Simulation summary

Compound  Symmetry  Case  Method  Remark  Result
osmium  P63/mmc  Ta on Os's site at the I2 stacking fault on (0001)  PBEsol on r2SCAN geometries  not checked against measurements  segregation energy (on the site nearest the fault plane, negative if bound) -0.291 eV
aluminum nitride  F-43m  As on Al's site at the intrinsic stacking fault on (111), charge 0  r2SCAN (VASP)  not checked against measurements; a lower structure may be missing  segregation energy (on the site nearest the fault plane, negative if bound) 0.124 eV; segregation energy (on the lowest site near the fault, negative if bound) -0.159 eV; change in the fault energy per 1% of sites (of the Al sites, estimated for a dilute random solution) 0.9 mJ/m²
substitutional In at a top-layer Si site of the Si/Ti-terminated Ti5Si3(0001) surface  -  In relaxes off the site  RPBE on rescaled rev-vdW-DF2 geometries  the same calculation in rev-vdW-DF2 missed its lab check on pure metals; reference state: run without spin, though it may be magnetic  segregation energy (from the like site 5.1 Å deep, negative if this site is favored) -1.17 eV
platinum  Fm-3m  Rh on Pt's site at the coherent twin boundary on (111)  RPBE on r2SCAN geometries  not checked against measurements  segregation energy (on the site nearest the fault plane, negative if bound) 0.007 eV; segregation energy (on the lowest site near the fault, negative if bound) -0.011 eV
Hf in place of one Al atom in the top plane of the Al-terminated NiAl(100) surface  -  -  BEEF-vdW on rescaled rev-vdW-DF2 geometries  the same calculation in rev-vdW-DF2 missed its lab check on pure metals  segregation energy (from the like site 5.7 Å deep, negative if this site is favored) -0.70 eV
aluminum  Fm-3m  interstitial He at the coherent twin boundary on (111)  PBEsol on rescaled r2SCAN geometries (VASP)  not checked against measurements  segregation energy (on the lowest site in the fault, negative if bound) -0.177 eV
Ti  P63/mmc  Ta on Ti's site at the top of the slip by 1/3[-12-10] on (10-10)  RPBE on r2SCAN geometries  not checked against measurements  segregation energy (on the site nearest the fault plane, negative if bound) -0.169 eV
hafnium  P63/mmc  Pd on Hf's site at the I2 stacking fault on (0001)  RPBE on r2SCAN geometries  not checked against measurements  segregation energy (on the site nearest the fault plane, negative if bound) -0.172 eV; segregation energy (on the lowest site near the fault, negative if bound) -0.178 eV
CoSi(100) slab with one H atom substituted at the Co site 0.9 Å below its Co/Si-terminated surface  -  H sits at the side of the vacancy, whose formation is included  rev-vdW-DF2  this method missed its lab check on pure metals  segregation energy (from the like site 4.3 Å deep, negative if this site is favored) -0.78 eV
hafnium nitride  Fm-3m  Sc on Hf's site at the coherent twin boundary through the cations on (111)  PBEsol on r2SCAN geometries  not checked against measurements  segregation energy (on the site nearest the fault plane, negative if bound) 0.359 eV; segregation energy (on the lowest site near the fault, negative if bound) -0.003 eV
BAs  F-43m  N on As's site at the coherent twin boundary on (111), a rotation twin, charge 0  HSE06 on r2SCAN geometries (VASP)  not checked against measurements  segregation energy (on the site nearest the fault plane, negative if bound) 0.088 eV; segregation energy (on the lowest site near the fault, negative if bound) 0.003 eV
zirconium nitride  Fm-3m  Hf on Zr's site at the coherent twin boundary through the cations on (111)  r²SCAN  not checked against measurements  segregation energy (on the site nearest the fault plane, negative if bound) 0.115 eV; segregation energy (on the lowest site near the fault, negative if bound) -0.064 eV; change in the fault energy per 1% of sites (estimated for a dilute random solution) -0.9 mJ/m²